Computed values

crystal  space group  system  functional  remark  result
VTiZr2S8  P-3m1  under 1 GPa  BEEF-vdW  -  volume per atom 21.3 Å^3/atom
Zr2Ba2O5  P4/mmm  -  DFT-PBEsol  -  GH 73.63 GPa; Young's modulus (Voigt–Reuss–Hill average) 182.9 GPa; elastic constant C11 313.2 GPa; elastic constant C12 97.48 GPa; elastic constant C13 56.72 GPa; elastic constant C33 129.5 GPa
ordered CdS0.75Se0.25  Pmc2_1  -  DFT-HSE06  -  relative energy E_rel (reference: Pmn21 ordering) 0.259 meV/atom
AlCuPt2  P2/m  uniaxially strained by -2% along [001]  EAM (force field)  doubtful: it relaxed to a cell whose proportions differ from the given one's by over 8%  E_strain 3.171 meV/atom; uniaxial normal stress (compression negative) -3.484 GPa